MACE-MPA-0 (machine-learned potential) predicts that Co2Pt (space group #227) has a compression modulus of 225 GPa.
MACE-MPA-0 (machine-learned potential) gives CuNi5Si4 (space group #123) a compression modulus of 169 GPa.
PET-OMat-S (machine-learned potential) predicts that In3ZnAsTe4 (space group #1) (P1 order with 44% unlike pairs) has a compression modulus of 25 GPa.
PET-MAD-S 1.6 (machine-learned potential) gives V2CO (space group P63/mmc) a compression modulus of 239 GPa.
PET-MAD-S 1.6 (machine-learned potential) predicts that Lu3O4I (space group #123) (on the lattice of Lu3O4At) has a compression modulus of 60 GPa.
DFT-PBEsol predicts that ZnCoBa2N (space group #123) has a compression modulus of 60 GPa.
DFT-PBEsol predicts that K2AlInSb2 (space group Cm) has a compression modulus of 23 GPa.
MACE-MPA-0 (machine-learned potential) predicts that CaCdZn2O4 (space group P3m1) has a compression modulus of 97 GPa.
MACE-MPA-0 (machine-learned potential) gives ordered Y2S0.5Te2.5 (space group #12) a compression modulus of 29 GPa.
DFT-PBEsol gives ordered Ti0.5Hf2.5Ta2 (space group #123) a compression modulus of 134 GPa.
PET-OMAD-S (machine-learned potential) predicts that Sn4Mg2Se5Te (space group #156) has a compression modulus of 51 GPa.
DFT-r2SCAN predicts that HfVF6 (space group Fm-3m) has a compression modulus of 87 GPa.
PET-OMat-S (machine-learned potential) predicts that Zn2CoFeHf8 (space group #139) has a compression modulus of 115 GPa.
PET-OMat-S (machine-learned potential) predicts that Cd3Zn2Se2Te3 (space group Imm2) has a compression modulus of 41 GPa.
r²SCAN+rVV10 predicts that NbTaHf2S8 (space group #156) has a compression modulus of 42 GPa.
PET-OMAD-S (machine-learned potential) predicts that LuBi3Mo4N12 (space group C2) has a compression modulus of 79 GPa.
PET-OMat-S (machine-learned potential) predicts that Co5Pt2 (space group C2/m) has a compression modulus of 111 GPa.
MACE-MPA-0 (machine-learned potential) gives Sn4La3Ge2 (space group #12) a compression modulus of 54 GPa.
MEAM (force field) predicts that Co2Fe2Ni3 (space group #44) has a compression modulus of 193 GPa.
BEEF-vdW gives ZrTlAg3S4 (space group #215) a compression modulus of 28 GPa.
DFT-PBEsol predicts that AuLi3I4 (space group #38) has a compression modulus of 20 GPa.
DFT-r2SCAN predicts that ZrFeRhGa (space group F-43m) has a compression modulus of 194 GPa.
DFT-r2SCAN predicts that Ga2AgS3Cl (space group #8) has a compression modulus of 34 GPa.
PET-MAD-S 1.6 (machine-learned potential) gives Cs2TaCl4I2 (space group I4/mmm) a compression modulus of 11 GPa.